Calculated properties

compound; symmetry; system; experiment; method; result
Au2GaAsSe4; I-4; -; -; HSE06 hybrid DFT; "calculated smallest direct gap 1.353 eV; median energy of the optical transitions 3.367 eV"
CdSe (cadmium selenide); I-43m; with the lattice vectors of HgSe; unstrained CdSe (P63mc): band gap 1.7 eV (bulk); GW (G0W0 from HSE06); "calculated smallest direct gap 2.323 eV; median energy of the optical transitions 6.126 eV"
Al6 S1 Se5; P3m1; +3% isotropic strain within the (0001) plane; -; rev-vdW-DF2; calculated smallest direct gap 1.284 eV
C6H12Se2; P-1; P = 1 GPa; -; M08-HX; calculated smallest direct gap 5.263 eV
MgCd2Cl6 (magnesium cadmium chloride); C2/m; -; -; GW (G0W0 from PBE); calculated smallest direct gap 5.913 eV
B1 Cd1 Cl2 Cs1 O3 Zn1; R3; P = 1 GPa; -; HSE06 hybrid DFT; calculated smallest direct gap 5.420 eV
Ag1 C6 F5; Cmcm; strained +2.25% in shear between [001] and [100]; -; HSE06+D3; "calculated smallest direct gap 4.687 eV; hole mass (harmonic mean over directions) 1.025 m_e; energy relative to the unstrained cell 0.109 meV/atom; shear stress 0.077 GPa"
Bi1 Ca1 Na1 O6 Ti1; F-43m; -; -; r2SCAN meta-GGA; calculated smallest direct gap 1.599 eV
Br3 F1 H2 Sc2; P3m1; strained +6.75% in shear between [11-20] and [0001]; -; HSE06+D3; "calculated smallest direct gap 4.098 eV; energy relative to the unstrained cell 0.930 meV/atom; shear stress 0.194 GPa"
C7H3ClN2O2; P-1; at 1.5 GPa; -; rVV10; calculated smallest direct gap 2.431 eV
HfAl2F8 (hafnium aluminum fluoride); C2/m; -2% isotropic strain within the (010) plane; -; HSE06 hybrid DFT; "calculated smallest direct gap 4.051 eV; hole mass (harmonic mean over directions) 2.069 m_e; energy relative to the unstrained cell 7.183 meV/atom; mean in-plane stress, positive in tension -3.974 GPa"
C2H5N3O3; Cc; at 3 GPa; -; rVV10; calculated smallest direct gap 3.059 eV
Ge2 I6 Sr1; C2/m; -1% isotropic strain within the (001) plane; -; evGW0@r2SCAN; calculated smallest direct gap 3.615 eV
Ga1 In7 S4 Se4; P3m1; uniaxial strain ∥ [0001]: +1.5%; -; BEEF-vdW; calculated smallest direct gap 0.855 eV
Ge3 Se8 Sr2; C2/m; P = 2 GPa; -; HSE06 hybrid DFT; calculated smallest direct gap 0.536 eV
Ba2 Mg2 O1 Sb2; I4/mmm; -; -; ωB97X; calculated smallest direct gap 4.573 eV